Calculations on LaRu2Si2 (I4/mmm) with DFT-LDA yield an electronic DOS in a window of about ±0.4 eV centered on the Fermi energy of 0.483 states/eV per atom.
Calculations on a GaAl2PAs2(010) slab (Imm2) (film 6.0 angstroms in thickness) with GGA-PBE yield a calculated VBM–CBM gap of 0.49 eV.
Calculations on the (110) surface of Na3Cu2F5 (I4/mmm) (4.8 Å film) with PBE+U+D3(BJ) yield an E_vac − E_CBM of 3.04 eV.
With HSE, we obtain for the (11-20) surface of SiGe (P3m1) (3.9 Å film, hydrogen-capped) a calculated lowest direct bandgap of 2.883 eV.
Calculations on the (111) surface of L12 PtNi3 (Pm-3m) (6.2 Å film) with GGA-PBEsol yield a surface energy γ of 2.12 J/m2.
With revPBE+D3(BJ), we obtain for Na4BiSb3Se8 (R-3m) (remark: doubtful: it includes the strain energy of another functional's geometry) an E_form of -0.68 eV/atom.
Calculations on Sr2CeSnO6 (P4/mmm) with GGA-PBEsol yield a density of 5.833 g/cc, an average nearest-neighbor distance of 2.246 Å, a cell parameter a of 5.959 Å, a c lattice constant of 4.249 Å and an avg. distance from Sr to its 12 NNs of 2.989 Å.
Calculations on a FePt2Ni4(11-20) slab (R-3m) (film 5.3 angstroms in thickness) with EAM (force field) yield a surface energy γ of 2.40 J/m2.